{"formula": "NpLi₂Na₂O₅", "sg": "Cm, no. 8", "xc": "GGA-PBEsol", "remark": "doubtful", "electron effective mass [m_e]": 4.40}
{"formula": "La₂Si₂O₇", "sg": "C2/m, no. 12", "xc": "r2SCAN meta-GGA", "electron effective mass [m_e]": 0.67}
{"formula": "ordered CdS₀.₈Se₀.₂", "sg": "I4̄, no. 82", "xc": "GGA-PBEsol", "electron effective mass [m_e]": 0.10}
{"formula": "Ba2Sr2PbGeS8", "sg": "Pm", "xc": "DFT-LDA", "electron effective mass [m_e]": 0.51}
{"formula": "Mg₅SrS₆", "sg": "C2/m, no. 12", "xc": "GLLB-SC", "remark": "doubtful", "electron effective mass [m_e]": 0.56}
{"formula": "BaSnNb2O8", "sg": "C2/m", "xc": "GGA-PBEsol", "remark": "doubtful", "electron effective mass [m_e]": 2.07}
{"formula": "MgV2Cl6", "sg": "C2/m", "xc": "HSE12", "remark": "not the ground state; doubtful", "electron effective mass [m_e]": 1.02}
{"formula": "InSc₂N₃", "sg": "I4/mmm, no. 139", "xc": "LDA (VWN)", "remark": "doubtful", "electron effective mass [m_e]": 0.28}
{"formula": "Ag₂CuSc₃Se₆", "sg": "P3̄1m, no. 162", "xc": "GGA-PBEsol", "remark": "doubtful: the gap is so narrow that the bands may be inverted", "electron effective mass [m_e]": 0.35}
{"formula": "Zn₃HgCdTe₅", "sg": "Cm, no. 8", "xc": "HSE12s", "electron effective mass [m_e]": 0.10}
{"formula": "AlInBaTe₄", "sg": "P4/nbm, no. 125", "xc": "r2SCAN meta-GGA", "electron effective mass [m_e]": 0.26}
{"formula": "BaCF", "sg": "C2/m, no. 12", "xc": "PBEsol+D3", "electron effective mass [m_e]": 0.88}
{"formula": "Li2AgAsSeS3", "sg": "Cm", "xc": "HSE06 hybrid DFT", "remark": "doubtful", "electron effective mass [m_e]": 0.58}
{"formula": "ordered WSe₀.₅Te₁.₅", "sg": "P2/m, no. 10", "case": "atomically thin sheet, 1L nanosheet", "xc": "rVV10", "electron effective mass [m_e]": 0.38}
{"formula": "ScBr₂I", "sg": "C2/m, no. 12", "xc": "r2SCAN+D3(BJ)-ATM+SOC", "remark": "doubtful", "electron effective mass [m_e]": 1.49}
{"formula": "ZnCdMg₂O₄", "sg": "Cm, no. 8", "xc": "HISS", "electron effective mass [m_e]": 0.33}
{"formula": "SnSiGeSe6", "sg": "C2", "xc": "PBEsol+D3(BJ)", "electron effective mass [m_e]": 0.39}
{"formula": "SnNb₂O₆", "sg": "C2/m, no. 12", "xc": "BLYP", "remark": "doubtful", "electron effective mass [m_e]": 1.02}
{"formula": "SnSr₄SiO₈", "sg": "F222, no. 22", "xc": "r2SCAN meta-GGA", "electron effective mass [m_e]": 0.46}
{"formula": "TiAg₂MgS₄", "sg": "I4̄, no. 82", "xc": "GGA-PBEsol", "remark": "doubtful", "electron effective mass [m_e]": 1.08}
{"formula": "ZnBe₃TeS₃", "sg": "R3m, no. 160", "xc": "r2SCAN meta-GGA", "electron effective mass [m_e]": 0.35}
{"formula": "Sc₄Pb₂BaO₉", "sg": "R3̄m, no. 166", "xc": "r2SCAN meta-GGA", "electron effective mass [m_e]": 0.37}
{"formula": "Ca₂GeO₄", "sg": "Fddd, no. 70", "xc": "r2SCAN meta-GGA", "electron effective mass [m_e]": 0.43}
{"formula": "TiP₂O₆F₂", "sg": "P3̄, no. 147", "xc": "rVV10", "remark": "doubtful", "electron effective mass [m_e]": 2.42}